DFT results

MACE-MPA-0 (machine-learned potential) predicts that Cu5 Si1 [R32] has a mean atomic volume of 12.0 Å3/atom.
r2SCAN gives Hf1 O3 Sn1 [R3m] (started as R3m) a static dielectric constant of 21.7.
MS1 gives Si6 Ti2 Zr1 [C222] a D(E) averaged from about 0.2 eV below to about 0.2 eV above EF of 0.404 states/eV per atom.
GAM predicts that As2 Mg1 Na2 Zn1 [P-4m2] (remark: doubtful: the gap is so narrow that the bands may be crossed or inverted) has a theoretical VBM–CBM gap of 0.05 eV.
HSE12s predicts that C1 Ca2 Ge2 Mn2 [C2/m] has a D(E) averaged from about 0.2 eV below to about 0.2 eV above EF of 0.169 states/eV per atom, a spin polarization near the Fermi level of 91.13 % and a maximum local spin moment of 3.957 μB.
r2SCAN predicts that Mo1 Nb2 Ru1 [Fm-3m] has a mean atomic volume of 16.2 Å3/atom.
PBEsol+SOC predicts that Mg5 Se1 Te4 [I-4m2] (-1% biaxial strain in the (001) plane) has a theoretical Eg^dir of 1.872 eV.
HSE06 gives TiIrRhAl6 [P4mm] a D(E) averaged from about 0.2 eV below to about 0.2 eV above EF of 0.407 states/eV per atom.
LDA gives B1 Hf2 [R-3m] a mean atomic volume of 15.4 Å3/atom.
GW (G0W0 from r²SCAN) predicts that K2NiF4-type Ba2SnO4 has a theoretical Eg^dir of 5.066 eV.
SevenNet-0 (machine-learned potential) predicts that Pt5 W1 [R32] has a GH of 56.19 GPa, a Hill-averaged Young's modulus of 157.5 GPa, a second-order elastic constant C11 of 348.0 GPa, a second-order elastic constant C12 of 243.6 GPa, a second-order elastic constant C13 of 211.2 GPa and a second-order elastic constant C33 of 376.9 GPa.
PET-OMat-S (machine-learned potential) gives Ir2 Ni2 V1 [C2/m] a bulk modulus B of 255 GPa.
PBEsol gives Ge2 Hf1 Zr1 [R-3m] a Debye temperature from elastic constants of 295.9 K.
SOGGA gives Ge3 Si1 Sn2 [Cm] a mean atomic volume of 25.6 Å3/atom.
HSE06 predicts that As1 Ga1 In4 N4 [Cm] has a theoretical VBM–CBM gap of 0.00 eV.
HSE06 gives Pt2 Rh1 Sc1 [P4/mmm] (+1% uniaxial strain along [100]) (remark: without LO-TO splitting) a highest-frequency Γ mode without LO–TO splitting of 244 cm⁻¹.